Computed values

With SevenNet-0 (machine-learned potential), we obtain for Al3In2N8Y3 (space group Cm, No. 8) a shear modulus (VRH average) of 39.32 GPa, an E_Hill of 106.5 GPa, a Poisson's ratio (Voigt–Reuss–Hill average) of 0.355, a v_L (polycrystal) of 6.026 km/s, an aggregate shear-wave velocity V_S of 2.860 km/s and a θ_D from elastic constants of 389.4 K.
With PBE+D3(BJ), we obtain for B4N3P (space group P-6m2) a shear modulus (VRH average) of 59.84 GPa, an E_Hill of 150.8 GPa, a single-crystal elastic constant C11 of 615.0 GPa, a single-crystal elastic constant C12 of 208.0 GPa and a single-crystal elastic constant C13 of -3.19 GPa.